Computed values

LAK on r2SCAN geometries gives a Zn atom (bonded to 4 O; 1.93 Å from the defect) at an O vacancy (charge 0; the missing O was bonded to 2 Ga and 1 Zn; nearest metals Ga at 1.5 Å, Ga at 1.6 Å, Zn at 1.9 Å, Zn at 3.1 Å and Ga at 3.7 Å) in reduced-density amorphous InGaZnO₄ (ρ = 5.24 g cm⁻³) (remark: such values missed their lab check; a learned potential made the glass) a quadrupole coupling C_Q of ⁶⁷Zn of -20.6 MHz.